Computed values

trigonal CsHgScCl6 (P312); r2SCAN; bulk modulus 16 GPa
tetragonal Ta2Mn (I4/mmm); r2SCAN; bulk modulus 236 GPa
tetragonal Ru2Ni3PtAl6 (P4/mmm); r2SCAN; bulk modulus 192 GPa
trigonal Mg4STe3 (P3m1); PBEsol; bulk modulus 39 GPa
monoclinic CoAg2Sn4 (C2/m); PET-OMat-S (machine-learned potential); bulk modulus 70 GPa
SrLaSn4 (P2/m); MACE-MPA-0 (machine-learned potential); bulk modulus 42 GPa
Pb4SnSeTe4 (I4/mmm); SevenNet-l3i5 (machine-learned potential); bulk modulus 39 GPa
rhombohedral CdSnCl6 (R-3); PET-OMat-S (machine-learned potential); bulk modulus 19 GPa
orthorhombic BeCu2SiS4 (Aem2); PET-OMAD-S (machine-learned potential); bulk modulus 92 GPa
tetragonal SnGe4SiN8 (I-4); PBEsol; bulk modulus 186 GPa
tetragonal TaPd2Cu (I4/mmm); HSE06; bulk modulus 214 GPa
hexagonal TaAg3Al2 (P63/mmc); PBEsol; bulk modulus 129 GPa
tetragonal VPd2Ge (I4/mmm); PET-OMat-S (machine-learned potential) (remark: not the ground state); bulk modulus 153 GPa
orthorhombic Ru2Co3Ga (Cmmm); PET-OMat-S (machine-learned potential); bulk modulus 208 GPa
cubic CuFe5Se8 (F-43m); PET-OMat-S (machine-learned potential); bulk modulus 62 GPa
Zr3N (P6322), on the lattice of Zr3O; SevenNet-0 (machine-learned potential); bulk modulus 141 GPa
tetragonal BaIrRhP2 (I-4m2); r2SCAN; bulk modulus 104 GPa
C6H28N6S6Ge2 (P-1); PBEsol; bulk modulus 16 GPa
trigonal Ca2PdAu3Ga2 (P3m1); r2SCAN; bulk modulus 75 GPa
monoclinic HfSnGe2O8 (C2/m); PBEsol; bulk modulus 220 GPa
monoclinic Hg3SeTe2 (C2); PET-OMAD-S (machine-learned potential); bulk modulus 26 GPa
monoclinic Ti2InTe4 (P2/m), at the lattice parameters of Zr2InTe4; MACE-MPA-0 (machine-learned potential); bulk modulus 15 GPa
tetragonal Cr4FeAl5 (P4/mmm); MACE-MPA-0 (machine-learned potential); bulk modulus 109 GPa
MnAg3 (Pm-3m), on the lattice of MnPt3; SevenNet-l3i5 (machine-learned potential); bulk modulus 170 GPa